Calculated properties

r2SCAN meta-GGA gives an O atom (bonded to 1 In, 1 Ga and 1 Zn; 2.95 Å from the defect) at an O vacancy (charge +2; the missing O was bonded to 3 In and 1 Zn; nearest metals In at 2.1 Å, Zn at 2.2 Å, In at 2.4 Å, In at 2.9 Å and Ga at 3.0 Å) in amorphous InGaZnO4 (remark: not checked against measurements; a learned potential made the glass; without the cell's charged background, about 0.2 eV higher per unit of positive charge; with the core hole its sign may differ) an O 1s XPS binding energy shift (initial-state approximation) referenced to the mean of all O sites in the defect-free film of 0.23 eV and an initial-state O 1s core-level binding energy shift relative to the same atom in the defect-free structure of 0.21 eV.